DFT results

We ran r2SCAN+U on Er2Co(SO4)2(TeO3)2 in P-1 and found that its nearest neighbours (S–O) is 1.47 Å, its nearest neighbours (Te–O) is 1.88 Å, its nearest neighbours (Co–O) is 2.06 Å and its nearest neighbours (Er–O) is 2.22 Å.
When LaGdS2 in R-3m is calculated with r2SCAN, the nearest neighbours (Gd–S) is 2.80 Å and the nearest neighbours (La–S) is 2.94 Å.
When RbNp2F8 in C2/m is calculated with r2SCAN+U, the nearest neighbours (Np–F) is 2.32 Å and the nearest neighbours (Rb–F) is 2.89 Å.
When ScAu2Al in P6_3/mmc is calculated with r2SCAN, the nearest neighbours (Au–Al) is 2.66 Å and the nearest neighbours (Sc–Au) is 2.91 Å.
When TlI3 in R-3m is calculated with r2SCAN+rVV10, the nearest neighbours (I–I) is 2.92 Å and the nearest neighbours (Tl–I) is 3.42 Å.
When Y3PdGa3Ge2 in P-62m is calculated with r2SCAN, the nearest neighbours (Pd–Ga) is 2.67 Å, the nearest neighbours (Ga–Ge) is 2.74 Å and the nearest neighbours (Y–Pd) is 2.88 Å.
When YCoGa in P-62m is calculated with r2SCAN, the nearest neighbours (Co–Ga) is 2.53 Å and the nearest neighbours (Y–Co) is 2.83 Å.
We ran r2SCAN on NaSi2N3 in Cmc2_1 and found that its nearest neighbours (Si–N) is 1.68 Å and its nearest neighbours (Na–N) is 2.40 Å.
We ran r2SCAN on VGa in P21/m and found that its nearest neighbours (V–Ga) is 2.53 Å.
We ran r2SCAN on KNaZrF6 in P-31c and found that its nearest neighbours (Zr–F) is 2.02 Å, its nearest neighbours (Na–F) is 2.29 Å and its nearest neighbours (K–F) is 2.68 Å.
When Cs2KScSb2 in Ibam is calculated with r2SCAN+rVV10, the nearest neighbours (Sc–Sb) is 2.90 Å, the nearest neighbours (K–Sb) is 3.46 Å and the nearest neighbours (Cs–Sb) is 3.89 Å.
We ran r2SCAN on PrMg2Ni9 in R-3m and found that its nearest neighbours (Ni–Ni) is 2.38 Å, its nearest neighbours (Mg–Ni) is 2.80 Å and its nearest neighbours (Pr–Ni) is 2.81 Å.
We ran r2SCAN on CaLaPd8B2 in P6/mmm and found that its nearest neighbours (Pd–B) is 2.15 Å, its nearest neighbours (Pd–Pd) is 2.73 Å, its nearest neighbours (Ca–Pd) is 3.10 Å and its nearest neighbours (La–Pd) is 3.15 Å.
When NaYGe2Br8 in P-1 is calculated with r2SCAN+rVV10, the nearest neighbours (Ge–Br) is 2.51 Å, the nearest neighbours (Y–Br) is 2.78 Å and the nearest neighbours (Na–Br) is 2.86 Å.
When SrLaAu2Ge2 in Imm2 is calculated with r2SCAN, the nearest neighbours (Au–Ge) is 2.56 Å, the nearest neighbours (La–Ge) is 3.30 Å and the nearest neighbours (Sr–Ge) is 3.32 Å.
When Ba2Pd6CuSi in C2/m is calculated with r2SCAN, the nearest neighbours (Pd–Si) is 2.37 Å, the nearest neighbours (Pd–Cu) is 2.57 Å and the nearest neighbours (Ba–Pd) is 3.17 Å.